Crystal & Symmetry & Case & Functional & Result \\
\hline
CF$_{2}$ & Pnma & - & r2SCAN+rVV10 & ρ 2.72 g/cc; formation energy with respect to competing phases 191 meV atom⁻¹; cohesive energy of the solid 4.67 eV atom⁻¹ \\
CoNi$_{3}$Pd$_{4}$ & P4/mmm & - & DFT (r2SCAN) & ρ 10.60 g/cc; cohesive energy of the solid 4.34 eV atom⁻¹ \\
PBr$_{6}$Cl$_{11}$ & R3 & - & r2SCAN+D3 & ρ 2.85 g/cc \\
CrWO$_{4}$ & C2/m & - & r2SCAN+U & ρ 7.90 g/cc; formation energy with respect to competing phases 13 meV atom⁻¹ \\
MgMnSe2 & P-4m2 & - & DFT (r2SCAN) & ρ 3.84 g/cc; formation energy with respect to competing phases 7 meV atom⁻¹; cohesive energy of the solid 3.70 eV atom⁻¹ \\
NaSn$_{2}$I$_{5}$ & I4/mcm & - & r2SCAN+rVV10 & ρ 5.12 g/cc; formation energy with respect to competing phases 57 meV atom⁻¹; cohesive energy of the solid 2.62 eV atom⁻¹ \\
Ba$_{2}$CoMnO$_{6}$ & Pmma & - & r2SCAN+U & ρ 5.97 g/cc; formation energy with respect to competing phases 4 meV atom⁻¹ \\
TaNi$_{3}$ & Cmcm & - & DFT (r2SCAN) & ρ 12.37 g/cc; formation energy with respect to competing phases 6 meV atom⁻¹; cohesive energy of the solid 5.81 eV atom⁻¹; density of states at the Fermi level 0.47 per eV per atom \\
SrGa$_{2}$Se$_{4}$ & Cccm & - & r2SCAN+D3 & ρ 4.86 g/cc; formation energy with respect to competing phases -51 meV atom⁻¹ \\
PH5F4 & Cm & - & r2SCAN+D4 & ρ 1.82 g/cc \\
TiCuAs & P$\bar{6}$2m & - & DFT (r2SCAN) & ρ 7.12 g/cc; formation energy with respect to competing phases 193 meV atom⁻¹; cohesive energy of the solid 4.33 eV atom⁻¹; density of states at the Fermi level 0.45 per eV per atom \\
K$_{4}$Li$_{2}$Sc$_{4}$S$_{9}$ & P3m1 & no spin & DFT (r2SCAN) & ρ 2.51 g/cc; cohesive energy of the solid 4.49 eV atom⁻¹ \\
ordered KI$_{0.5}$Br$_{0.5}$ & Fm$\bar{3}$m & - & r2SCAN+rVV10 & ρ 3.44 g/cc; formation energy with respect to competing phases 54 meV atom⁻¹; cohesive energy of the solid 2.98 eV atom⁻¹ \\
Ti$_{2}$H & Pn$\bar{3}$m & - & DFT (r2SCAN) & ρ 4.26 g/cc; formation energy with respect to competing phases 45 meV atom⁻¹; cohesive energy of the solid 4.14 eV atom⁻¹; density of states at the Fermi level 0.72 per eV per atom \\
NaBe$_{2}$F$_{5}$ & Cc & - & DFT (r2SCAN) & ρ 2.31 g/cc; cohesive energy of the solid 5.00 eV atom⁻¹ \\
Ba$_{2}$MgS$_{2}$F$_{2}$ & I$\bar{4}$m2 & - & DFT (r2SCAN) & ρ 4.19 g/cc; formation energy with respect to competing phases 199 meV atom⁻¹; cohesive energy of the solid 4.75 eV atom⁻¹ \\
Ag$_{17}$Te$_{2}$ & P$\bar{1}$ & no spin & r2SCAN+rVV10 & ρ 9.49 g/cc; cohesive energy of the solid 3.10 eV atom⁻¹; density of states at the Fermi level 0.204 per eV per atom \\
Ca4Mn3O7 & C2/m & - & r2SCAN+U & ρ 4.13 g/cc; formation energy with respect to competing phases 20 meV atom⁻¹ \\
Fe$_{4}$Rh$_{3}$Pd & Im$\bar{3}$m & - & DFT (r2SCAN) & ρ 9.76 g/cc; formation energy with respect to competing phases 43 meV atom⁻¹; cohesive energy of the solid 5.06 eV atom⁻¹; density of states at the Fermi level 0.83 per eV per atom \\
LiMn2Ge & F-43m & - & DFT-PBE & ρ 6.24 g/cc; formation energy with respect to competing phases 61 meV atom⁻¹; cohesive energy of the solid 3.41 eV atom⁻¹; density of states at the Fermi level 0.49 per eV per atom \\
KLu(CO$_{3}$)$_{2}$ & C2/c & - & r2SCAN+rVV10 & ρ 4.49 g/cc; formation energy with respect to competing phases -64 meV atom⁻¹; cohesive energy of the solid 6.14 eV atom⁻¹ \\
Li$_{2}$PtGe & F$\bar{4}$3m & - & r2SCAN+rVV10 & ρ 8.75 g/cc; formation energy with respect to competing phases -35 meV atom⁻¹; cohesive energy of the solid 4.00 eV atom⁻¹; density of states at the Fermi level 0.32 per eV per atom \\
Cr$_{2}$SiO$_{6}$ & P4$_{2}$/mnm & - & r2SCAN+U & ρ 4.73 g/cc; density of states at the Fermi level 0.158 per eV per atom \\
RbAl(SO4)2 & P-3 & - & DFT (r2SCAN) & ρ 3.11 g/cc; formation energy with respect to competing phases -41 meV atom⁻¹; cohesive energy of the solid 4.78 eV atom⁻¹ \\
Y2O2(CN2) & P-3m1 & - & DFT-PBE & ρ 4.19 g/cc; formation energy with respect to competing phases -51 meV atom⁻¹; cohesive energy of the solid 6.89 eV atom⁻¹ \\
RbBa3O3 & I4/mmm & - & DFT (r2SCAN) & ρ 4.01 g/cc; cohesive energy of the solid 4.45 eV atom⁻¹; density of states at the Fermi level 0.175 per eV per atom \\
Ca$_{5}$MgPb$_{3}$ & P6$_{3}$/mcm & - & DFT (r2SCAN) & ρ 5.24 g/cc; formation energy with respect to competing phases 78 meV atom⁻¹; cohesive energy of the solid 2.88 eV atom⁻¹; density of states at the Fermi level 0.25 per eV per atom \\
ordered ZrBr$_{1.5}$Cl$_{1.5}$ & Pmmn & - & r2SCAN+rVV10 & ρ 3.81 g/cc; formation energy with respect to competing phases 8 meV atom⁻¹; cohesive energy of the solid 4.39 eV atom⁻¹ \\
ThMgZn$_{2}$ & Fm$\bar{3}$m & - & DFT (r2SCAN) & ρ 7.55 g/cc; formation energy with respect to competing phases 23 meV atom⁻¹; cohesive energy of the solid 2.87 eV atom⁻¹; density of states at the Fermi level 0.39 per eV per atom \\
W$_{11}$B$_{4}$P$_{4}$ & P$\bar{4}$m2 & - & DFT (r2SCAN) & ρ 14.77 g/cc; formation energy with respect to competing phases 164 meV atom⁻¹; cohesive energy of the solid 6.81 eV atom⁻¹; density of states at the Fermi level 0.40 per eV per atom \\
Na5GaGe2 & P21/m & - & DFT (r2SCAN) & ρ 2.60 g/cc; formation energy with respect to competing phases -33 meV atom⁻¹; cohesive energy of the solid 2.19 eV atom⁻¹ \\
MgPt(OH)$_{6}$ & R3 & - & r2SCAN+D3 & ρ 4.92 g/cc; formation energy with respect to competing phases -7 meV atom⁻¹ \\